{"formula": "CoFe2Mn2 (0001)", "sg": "R-3m", "case": "9.9 Å thick film", "xc": "DFT (PBEsol)", "workfunction [eV]": 5.32}
{"formula": "O9Sc2Y4", "sg": "C2/m", "xc": "DD-r²SCANH", "calculated largest energy gap near the Fermi level [eV]": 6.552, "calculated energy separation between the highest filled and lowest empty states [eV]": 6.552}
{"formula": "NiPtSi2Ti2", "sg": "R3m", "case": "neutral vacancy on the Ti sublattice (V_Ti) (10-fold site), supercell size: 24 atoms", "xc": "DFT (r2SCAN)", "calculated largest energy gap near the Fermi level [eV]": 0.246, "calculated energy separation between the highest filled and lowest empty states [eV]": 0.246}
{"formula": "C54 TiSi2", "sg": "Fddd", "case": "Cd substituting for Ti, 1 in 12", "xc": "DFT (r2SCAN)", "a-axis lattice constant [Å]": 4.779, "unit-cell parameter b [Å]": 8.311, "cell length c [Å]": 8.598, "average distance from the dopant site to its 10 nearest neighbors [Å]": 2.831, "change in cell volume per atom [%]": 1.963}